Simulation summary

[HSEsol] tetragonal BaTiO₃ (space group P4mm, #99): calculated widest gap near the Fermi level = 3.281 eV, calculated gap between filled and empty levels = 3.281 eV [experimental value: band gap 3.2 eV (undoped)]
[DFT-PBEsol] HfGeO₄ (space group Fmmm, #69): mean electron effective mass = 0.72 electron masses
[DFT-r2SCAN] Ba2HfZrO6 (space group P4/mmm), neutral Hf-on-Zr antisite, 40-atom cell: calculated widest gap near the Fermi level = 3.897 eV, calculated gap between filled and empty levels = 3.897 eV
[MACE-MPA-0+D3(BJ) (machine-learned potential)] Cd₄SSe₂Te (space group Pm, #6), neutral tellurium-on-selenium antisite defect (site 1 of 2), 32-atom cell, from the pure elements: formation energy = 0.5 eV